| crystal | space group | method | plasma frequency ω_p [eV] | r.m.s. Fermi speed [×10⁵ m/s] | figure of merit ρ_0λ [×10⁻¹⁶ Ω m²] | minimum plasma frequency [eV] | maximum plasma frequency [eV] | ρλ along the most favorable axis [×10⁻¹⁶ Ω m²] |
|---|---|---|---|---|---|---|---|---|
| Zr4Ti2Zn3C3 | No. 15 | DFT-r2SCAN | 2.56 | 2.67 | 21.9 | 1.55 | 3.01 | 16.4 |
| Ca2AlRhO6 | No. 14 | DFT-r2SCAN | 1.76 | 1.92 | 33.3 | 1.66 | 1.87 | 30.0 |
| AgGe3Te4 | Pm | r2SCAN+rVV10 | 3.66 | 6.15 | 23.7 | 3.39 | 3.84 | 21.8 |
| ordered Cr2Ga0.5Al0.5 | No. 65 | DFT-r2SCAN | 1.24 | 2.09 | 76.8 | 0.60 | 1.46 | 58.1 |